First-principles data

Q: What does LAK on r2SCAN geometries give for an O atom (bonded to 2 In and 2 Zn; 2.70 Å from the defect) at an O vacancy (charge +2; the missing O was bonded to 2 In and 1 Zn; nearest metals Zn at 2.0 Å, In at 2.1 Å, In at 2.3 Å, Zn at 2.7 Å and Zn at 3.1 Å) in amorphous InGaZnO4 (remark: such values missed their lab check; a learned potential made the glass)?
A: The C_Q (e²qQ/h) of ¹⁷O is -2.62 MHz.